Calculations on NiMn3Hf2 (R-3m) with r2SCAN+DMFT at 600 K with a fixed double counting, paramagnetic, from the conductivity under 0.5 eV yield a plasma energy from the DMFT conductivity integrated up to 0.5 eV of 4.29 eV.
With r2SCAN, we obtain for Pb3Li2Na (P6/mmm) a ρ of 6.59 g/cm3, a decomposition energy (negative if stable) of 102 meV/atom, a cohesive energy per atom of 2.32 eV per atom and a density of states at the Fermi energy of 0.40 per eV per atom.
With r2SCAN, we obtain for BiSbTe2S (R3m) a ρ of 6.37 g/cm3, a decomposition energy (negative if stable) of 6 meV/atom and a cohesive energy per atom of 2.72 eV per atom.
With r2SCAN+U, with HSE06's ε∞, we obtain for ScFeLi2Si4O12 (C2) an ε_s of 8.8.
Calculations on SnCuAgTe3 (P21/m) with r2SCAN+rVV10 yield an enthalpy of formation of -0.08 eV per atom.
With an index that was given by hand, we obtain for BiPd2O4 (P-1) (gap: HSE06) (remark: with an index that was given by hand) a mask's best-focus shift between two pitches of 6.2 nm, a layer thickness d (OD = 3, λ = 193 nm) of 86 nm, a photomask dense-line image contrast of 99.0 %, a n_film(193 nm) of 1.70 and an optical constant k of the film at 193 nm of 1.25.
With r2SCAN+rVV10, we obtain for Cd4MgTe5 (I-4m2) a volume of 34.4 A^3/atom.
With r2SCAN, we obtain for LiBa2Sn6 (Cmmm) a ρ of 5.74 g/cm3, a decomposition energy (negative if stable) of 132 meV/atom, a cohesive energy per atom of 3.21 eV per atom and a density of states at the Fermi energy of 0.51 per eV per atom.
Calculations on EuPb2I6 (R-3m) with r2SCAN+rVV10 (remark: without scattering by spins) yield an average lattice thermal conductivity κ_L at 300 K without isotope scattering (Boltzmann transport equation, r2SCAN) of 0.67 W/m·K.
With HSE06, we obtain for huntite-type DyAl3B4O12 (remark: 4f levels left out) a calculated band gap of 7.48 eV.
With HSEsol, we obtain for Al3InTe4 (P63mc) a volume of 32.0 A^3/atom.
With r2SCAN, we obtain for Co2Fe8Ge (C2/m) an enthalpy of formation of -0.07 eV per atom.